First-principles data

r2SCAN+rVV10 run on SiTeSe (C2/m) finished: E_form = -0.3 eV atom⁻¹
r²SCAN run on SrCe2Se4(110) slab (No. 122) finished: surface formation energy = 0.7 J/m^2
r2SCAN+U run on BaPbCr2O5 (No. 2) finished: mean atomic volume = 15 Å3/atom
r2SCAN+rVV10 run on SbB2O3F3 (No. 5) finished: mean atomic volume = 12 Å3/atom
r²SCAN run on SrInRuO5 (No. 55) finished: magnetization M = 0.0 μB/atom
r2SCAN+rVV10 run on LiFeSe2 (No. 156) finished: magnetization M = 0.0 μB/atom
r²SCAN run on HfSi3 (Pmma) finished: E_form = -0.4 eV atom⁻¹
r²SCAN run on SrMn3HfN5 (No. 129) finished: E_form = -0.7 eV atom⁻¹
r2SCAN+rVV10 run on LaRuF7 (P212121) finished: E_form = -3.1 eV atom⁻¹
derived from ABINIT (r2SCAN) and from the RPA on formation and cohesion (on r2SCAN's orbitals) run on La2PtSe (No. 63) finished: RPA correction to the DFT formation energy = 0.14 eV atom⁻¹
r2SCAN+rVV10 run on NaLiHgGe (No. 2) finished: magnetization M = 0.0 μB/atom
r²SCAN run on Li6BeI8 (No. 225) finished: E_form = -1.2 eV atom⁻¹
r2SCANh run on FeRhO3 (No. 194) finished: calculated band-gap energy = 1.7 eV
r²SCAN run on BaMnNi3ZnGaGeAs (No. 129) finished: G = 34 GPa, Young's modulus (Y) = 90 GPa
r²SCAN run on Mn2Si (P4/nmm) finished: magnetization M = 0.0 μB/atom
r2SCAN+rVV10 run on 3R-gallium(II) selenide(0001) slab finished: surface formation energy = 0.1 J/m^2
r²SCAN run on TiNi2Si2Bi (Pm) finished: theoretical density = 7.16 g/cc, ΔE vs. competing phases = 114 meV per atom, cohesion energy = 4.75 eV atom⁻¹, total density of states (TDOS) at EF = 0.36 per eV per atom
r²SCAN run on NaLiHgO2 (No. 129) finished: theoretical density = 5.06 g/cc, ΔE vs. competing phases = 60 meV per atom, cohesion energy = 3.04 eV atom⁻¹
r2SCAN+DMFT at 600 K with a fixed double counting run on Co2PdSn2 (No. 139), double counting: fixed, bands: r2scan, kelvin: 600 finished: magnetic-ion contribution to the states at the poorer edge of the DMFT gap (0 if there is no gap or a wide band sets it) = 0.00 %
r²SCAN run on Zr4N5 (No. 63) finished: magnetization M = 0.0 μB/atom
r2SCAN+U run on CaCu3GeTc3O12 (R-3) finished: E_form = -1.7 eV atom⁻¹
r2SCAN+rVV10 run on Heusler Rh2MnGe (Fm-3m) finished: theoretical density = 10.15 g/cc, ΔE vs. competing phases = -20 meV per atom, cohesion energy = 5.38 eV atom⁻¹, total density of states (TDOS) at EF = 0.28 per eV per atom
r²SCAN run on Ni2Pd3 (P4/mmm), (102) surface finished: vacuum work function = 4.7 eV
r2SCAN+U run on Be4NiO5 (Pmn21) finished: mean atomic volume = 7 Å3/atom